Computed values

When CsLi3Ta4Se12 (space group Im-3) is calculated with MACE-MPA-0 (machine-learned potential), the lowest optical phonon at the zone centre (negative if imaginary) is -60.69 cm⁻¹.

When the Ti-Ag compound Ti2Ag3 (space group Cmcm) is calculated with PET-OMat-S (machine-learned potential), the lowest optical phonon at the zone centre (negative if imaginary) is 79.40 cm⁻¹.

When Hf2Zr2CN3 (space group P3m1) is calculated with MACE-MPA-0 (machine-learned potential), the lowest optical phonon at the zone centre (negative if imaginary) is 86.60 cm⁻¹.

We ran PET-OMat-S (machine-learned potential) on the Ru-Ag-Cu compound Ru3AgCu4 (space group P2/m) and found that its lowest optical phonon at the zone centre (negative if imaginary) is 76.10 cm⁻¹.

When the Ti-Ni-Sn-Ga compound Ti2Ni4SnGa (space group P4/mmm) is calculated with r²SCAN, the lowest optical phonon at the zone centre (negative if imaginary) is 95.24 cm⁻¹.

We ran HSE on PdNiCuSn (space group Pmmm) (+2.4% shear strain between [001] and [010]) and found that its lowest optical phonon at the zone centre (negative if imaginary) is 115.1 cm⁻¹.

We ran MACE-MPA-0 (machine-learned potential) on the Ta-Nb-W compound Ta2NbW8 (space group C2/m) and found that its lowest optical phonon at the zone centre (negative if imaginary) is 102.5 cm⁻¹.

We ran PET-OMat-S+D3(BJ) (machine-learned potential) on C10H8Br2Fe (space group P21) (at 1 GPa) and found that its lowest optical phonon at the zone centre (negative if imaginary) is 39.68 cm⁻¹.

We ran MACE-MPA-0+D3(BJ) (machine-learned potential) on SrSn3Ti4O12 (space group Amm2) and found that its lowest optical phonon at the zone centre (negative if imaginary) is 74.83 cm⁻¹.

We ran GFN1-xTB (tight binding) on indium gallium gold phosphide (InGa2AuP4) (space group P-42m) and found that its lowest optical phonon at the zone centre (negative if imaginary) is 57.34 cm⁻¹.

When the Sc-Ru-Pd compound Sc5RuPd4 (space group P4/mmm) is calculated with SevenNet-l3i5 (machine-learned potential), the lowest optical phonon at the zone centre (negative if imaginary) is 38.59 cm⁻¹.

We ran GFN1-xTB (tight binding) on Ag5FBr4 (space group I4/mmm) and found that its lowest optical phonon at the zone centre (negative if imaginary) is -47.57 cm⁻¹.

We ran PET-OMAD-S (machine-learned potential) on platinum palladium silicide (PtPdSi) (space group P4/nmm) and found that its lowest optical phonon at the zone centre (negative if imaginary) is 35.88 cm⁻¹.

When the Y-Rh-Pt compound Y4Rh3Pt (space group P4/mmm) is calculated with PET-MAD-S 1.6 (machine-learned potential), the lowest optical phonon at the zone centre (negative if imaginary) is 72.22 cm⁻¹.

We ran PET-OMat-S (machine-learned potential) on Sr3SiH2 (space group Cmcm) and found that its lowest optical phonon at the zone centre (negative if imaginary) is 56.56 cm⁻¹.

We ran SevenNet-0 (machine-learned potential) on the La-Cu-Al compound LaCuAl (space group P-6m2) and found that its lowest optical phonon at the zone centre (negative if imaginary) is 63.12 cm⁻¹.

We ran GGA-PBEsol on calcium cobalt rhodium phosphide (CaCoRh4P2) (space group Immm) and found that its lowest optical phonon at the zone centre (negative if imaginary) is 105.0 cm⁻¹.

When the Co-In-Ni compound CoInNi4 (space group Pm) is calculated with PET-OMat-S (machine-learned potential), the lowest optical phonon at the zone centre (negative if imaginary) is 75.40 cm⁻¹.

We ran GGA-PBEsol on magnesium cadmium zinc selenide (MgCdZnSe3) (space group Imm2) and found that its lowest optical phonon at the zone centre (negative if imaginary) is 45.78 cm⁻¹.

When the Ta-Re compound Ta5Re3 (space group P4/mmm) is calculated with PET-OMat-S (machine-learned potential), the lowest optical phonon at the zone centre (negative if imaginary) is 68.03 cm⁻¹.

When AuIn3As2S2 (space group P-4m2) is calculated with GGA-PBEsol, the lowest optical phonon at the zone centre (negative if imaginary) is -25.53 cm⁻¹.

When In2GaP2As (space group Cm) is calculated with GGA-PBEsol, the lowest optical phonon at the zone centre (negative if imaginary) is 57.79 cm⁻¹.

When Y3NbO7 (space group Pnma) is calculated with MACE-MPA-0+D3(BJ) (machine-learned potential), the lowest optical phonon at the zone centre (negative if imaginary) is 31.91 cm⁻¹.

We ran MACE-MPA-0 (machine-learned potential) on CeRuBiO (space group P4/nmm) and found that its lowest optical phonon at the zone centre (negative if imaginary) is 70.44 cm⁻¹.